Crystal & Space group & Case & Theory & ⟨d$_{NN}$⟩ [Å] & avg. NN distance at the Hf site (6 neighbors) [Å] \\
\hline
HfC & #225 & in the TiC lattice & PBEsol & 2.149 & 2.149 \\